First-principles data

When Y3Al5 (space group Pnma, #62) is calculated with DFT (r2SCAN), the mean Bader charge (Y) is 1.46 e and the mean Bader charge (Al) is -0.88 e.

When Y6GaTe3Se2 (space group C2/m) is calculated with r²SCAN+rVV10, the mean interband ε2 from 800 to 2500 nm is 8.0.